Simulation summary

[DFT-PBEsol] In3AsSb2 in P1, Mg substituting for In (next to 3 As, 2 In and 1 Sb), 1 in 18 (remark: doubtful): average DOS within approximately ±0.4 eV of the Fermi level = 0.350 states/eV per atom
[r2SCAN+D3(BJ)-ATM] Zr2NbSe6, Te incorporated on the Se sublattice (next to 1 Nb and 2 Zr) in a sheet, 1 of 18 replaced: substitution energy = 0.8 eV
[DFT (LDA)] ordered LiIn0.5Ga0.5S2 in I-4, No. 82, Pb incorporated on the Ga sublattice, 1 of 4 replaced: calculated largest spacing between adjacent energy levels near the Fermi level = 0.883 eV, calculated energy separation between the highest filled and lowest empty states = 0.000 eV
[hybrid DFT (HSE06)] SrAu2SiSe4 in I222, No. 23: calculated largest spacing between adjacent energy levels near the Fermi level = 1.844 eV, calculated energy separation between the highest filled and lowest empty states = 1.844 eV
[DFT (r2SCAN)] Co4B3 in C2/c, No. 15, neutral Co antisite on the B site (9-fold site), 42-atom host supercell: average outward relaxation of the first-neighbor shell around the defect = 0.130 Å, displacement d_max of the most displaced host atom = 0.454 Å
[PET-MAD-S 1.6 (machine-learned potential)] V3WRh8 in C2/m, No. 12: cell volume per atom = 14 Å^3/atom
[optB88-vdW] BaCaZnIn in F-43m, No. 216, neutral H interstitial, vs. pure elements, 32 atoms/cell (remark: doubtful: it includes the strain energy of another functional's geometry): defect formation energy = -0.1 eV
[hybrid DFT (HSE06)] PtCu2Al in F-43m, No. 216, (110) slab, 4.2 Å slab: calculated electronic band gap = 0.0 eV
[DFT-PBEsol] SbAs2Se6 in C2/c, No. 15: average DOS within approximately ±0.4 eV of the Fermi level = 0.297 states/eV per atom
[r2SCAN+D3(BJ)-ATM] M'-type yttrium orthotantalate, Ca incorporated on the Ta sublattice, 1 of 4 replaced: substitution energy = 8.4 eV
[DFT (r2SCAN)] HfAl2Ga in F222, No. 22 (remark: doubtful: two programs disagree under PBEsol): enthalpy of mixing ΔH_mix from the I4/mmm end members HfGa3 and HfAl3 = 9.974 meV/atom
[DFT-PBEsol] Hf2AlC MAX phase, (11-20) slab, 6.5 Å slab: γ_surf = 2.5 J/m2
[r2SCAN+D3(BJ)+SOC] SnGe2 in I41/amd, No. 141, (001) slab, 13.5 Å thick hydrogen-passivated film: ionization energy = 4.5 eV
[r2SCAN+rVV10] Ba5Co5O14 in P-3m1, C substituting for O (site 1 of 3), 1 in 14: net μ_spin per cell = 11 μ_B, max. atomic spin moment m_s = 2.909 μ_B
[MACE-MPA-0 (machine-learned potential)] Ag7PdAl in Imm2, No. 44: formation energy per atom = -0.1 eV/atom
[r2SCAN+SOC] Sc3ZrO in Cm, neutral Zr vacancy (12-fold site), 30-atom cell: average DOS within approximately ±0.4 eV of the Fermi level = 1.017 states/eV per atom
[DFT (r2SCAN)] LaPd5Al2 in I4/mmm, No. 139: formation energy per atom = -0.9 eV/atom
[DFT-PBEsol] La3Pt9AlB2 in P-3m1: average DOS within approximately ±0.4 eV of the Fermi level = 0.316 states/eV per atom
[hybrid DFT (HSE06)] KMnF3 in P21/m (remark: not the ground state): calculated electronic band gap = 3.9 eV
[hybrid DFT (HSE06)] Ca2Pt7GaSi3 in I-4m2, No. 119, As incorporated on the Si sublattice (5-fold site), 1 of 6 replaced: substitution energy = 0.8 eV
[DFT-PBEsol] ordered HgS0.6Se0.4 in C2, No. 5, (100) slab, 4.7 Å slab: EA = 3.7 eV
[DFT (r2SCAN)] SrCuO6I in P312, (11-20) surface, 5.1 Å film: ionization energy = 6.3 eV
[DFT-PBEsol] Sr2UCu2S5 in C2/m, No. 12, (010) slab, 3.9 Å slab: EA = 3.3 eV
[r2SCAN+SOC] In4BiTe3 in I4/mmm, neutral Te-on-Bi antisite, 32-atom cell: average DOS within approximately ±0.4 eV of the Fermi level = 0.378 states/eV per atom
[hybrid DFT (HSE06)] ScPtNiGa in P-6m2, No. 187, (11-20) slab, 4.1 Å slab: calculated electronic band gap = 0.0 eV
[DFT-PBEsol] YPt2Ge2 in P4/nmm, No. 129, neutral Ge monovacancy (5-fold site), 30-atom host supercell: average outward relaxation of the first-neighbor shell around the defect = -0.439 Å, displacement d_max of the most displaced host atom = 1.138 Å
[rVV10] Sc2Ge3S3Te3 in R3m, No. 160, P incorporated on the S sublattice (site 3 of 3), P doping level: 11.1%: average DOS within approximately ±0.4 eV of the Fermi level = 0.340 states/eV per atom
[hybrid DFT (HSE06)] K2AgAuTe2 in P-6m2, No. 187, (11-20) slab, 4.7 Å slab: ionization energy = 4.5 eV
[PET-OMat-S (machine-learned potential)] La3Cu8Zn in P3m1, No. 156, neutral Zn antisite on the Cu site (next to 6 Cu, 5 La and 1 Zn), vs. pure elements, 36 atoms/cell: defect formation energy = -0.3 eV
[DFT (LDA)] Pb3SnO6 in R-3 (remark: doubtful: it includes the strain energy of another functional's geometry): formation energy per atom = -1.3 eV/atom
[hybrid DFT (HSE06)] ZrNiB4 in Cmmm, No. 65, Co incorporated on the Ni sublattice, 1 of 4 replaced: average DOS within approximately ±0.4 eV of the Fermi level = 0.206 states/eV per atom
[PET-MAD-S 1.6 (machine-learned potential)] V13Pd3 in Amm2, No. 38, neutral vanadium monovacancy (site 2 of 7), in the vanadium-rich limit, using a cell of 32 atoms: defect formation energy = 2.0 eV